EAM (force field) gives AuAg2 in C2/m, no. 12 a lowest optical phonon frequency at Γ (imaginary shown as negative) of 58.45 cm^-1. PBEsol predicts that CsCl-type RhIn in Pm-3m (+0.8% biaxial strain in the (110) plane) has a lowest optical phonon frequency at Γ (imaginary shown as negative) of 166.4 cm^-1. PBEsol gives Cr3N2 in R-3m, no. 166 (on the lattice of Mo3N2) a lowest optical phonon frequency at Γ (imaginary shown as negative) of 130.6 cm^-1. HSE06 gives Ca2Pt3Si in R-3m, no. 166 a lowest optical phonon frequency at Γ (imaginary shown as negative) of 75.07 cm^-1. MACE-MPA-0 (machine-learned potential) gives SnGe2 in Imm2, no. 44 a lowest optical phonon frequency at Γ (imaginary shown as negative) of 60.38 cm^-1. r2SCAN predicts that SrHfPtAs2 in I-4m2 has a lowest optical phonon frequency at Γ (imaginary shown as negative) of 28.48 cm^-1. r2SCAN gives Cr3Si in Pm-3n, no. 223 (-3.6% biaxial strain in the (001) plane, other dimensions held) a lowest optical phonon frequency at Γ (imaginary shown as negative) of 239.6 cm^-1. HSE06 predicts that NiCuTe in F-43m, no. 216 (at 20 GPa) has a lowest optical phonon frequency at Γ (imaginary shown as negative) of 164.2 cm^-1. PET-OMAD-S (machine-learned potential) predicts that Zr4GeC2P in P-6m2, no. 187 has a lowest optical phonon frequency at Γ (imaginary shown as negative) of 94.69 cm^-1. r2SCAN predicts that YAg2GaS4 in I-4 has a lowest optical phonon frequency at Γ (imaginary shown as negative) of 27.81 cm^-1. r2SCAN predicts that A15 Ti3Ir in Pm-3n (+1.2% biaxial strain in the (001) plane) has a lowest optical phonon frequency at Γ (imaginary shown as negative) of 96.41 cm^-1. r2SCAN gives CdSnTeO6 in P312, no. 149 a lowest optical phonon frequency at Γ (imaginary shown as negative) of 112.0 cm^-1.